1. sodium tetratungstate [C2/m]: DFT-r2SCAN volume 13.7 Å^3/atom
2. AlTiN [P-3m1]: DFT-r2SCAN volume 11.7 Å^3/atom
3. Ba4Ni2O7 [C2/m]: DFT-r2SCAN volume 15.8 Å^3/atom
4. ZrTi2Co [Pnma]: DFT-r2SCAN volume 17.0 Å^3/atom
5. GaNbO2 [R3m]: DFT-r2SCAN volume 13.4 Å^3/atom
6. Ca3IrO5 [P4/mmm]: DFT-r2SCAN volume 13.7 Å^3/atom
7. Sr2AgF7 [C2/c]: DFT-r2SCAN volume 14.5 Å^3/atom
8. SrPtAs2O5 [Cm]: DFT-r2SCAN volume 16.2 Å^3/atom
9. WBi3 [P3m1]: r2SCAN+rVV10 volume 30.6 Å^3/atom
10. Ba3Sn3Bi4 [R3m]: DFT-r2SCAN volume 44.7 Å^3/atom
11. Zn3O2 [R-3m]: DFT-r2SCAN volume 10.9 Å^3/atom
12. TaRu3 [Pm-3m]: DFT-r2SCAN volume 14.5 Å^3/atom
13. NiBeSi [Pnma]: DFT-r2SCAN volume 10.1 Å^3/atom
14. Sc2GeS5 [Pmmn]: r2SCAN+rVV10 volume 21.4 Å^3/atom
15. Sr10Ni5O19 [Immm]: DFT-r2SCAN volume 13.0 Å^3/atom
16. ZrRuP2 [Cmc2_1]: r2SCAN+rVV10 volume 15.8 Å^3/atom